Computed values

wurtzite GaN co-doped with Zn (16.7% of cation sites) and Ta (8.33% of cation sites), zero pressure, one Ga₃₆Zn₈Ta₄N₄₈ SQS by r²SCAN (remark: the same calculation in r2SCAN+rVV10 missed its lab check) -> optical permittivity perpendicular to c 5.78, optical permittivity along c 5.99